We ran vdW-DF2 on Sr₄Sb₂O (space group I4mm) and found that its formation energy is -1.74 eV per atom.
We ran r²SCAN on CrFe₄Ni₃ (space group C2) (remark: doubtful) and found that its volume is 11.6 Å³ per atom.
When AgCuSe₆ (space group C2/m) (biaxial ε_∥ = +2%, (100) plane) is calculated with r2SCAN+rVV10, the longest distance from Ag to its first shell of neighbours is 2.627 Å and the strain normal to the (100) plane is -2.027 %.
We ran r2SCAN+rVV10 on V₄S₂Te₃Se₃ (space group Pm) and found that its mean distance from the V site to its 6 nearest neighbours is 2.542 Å.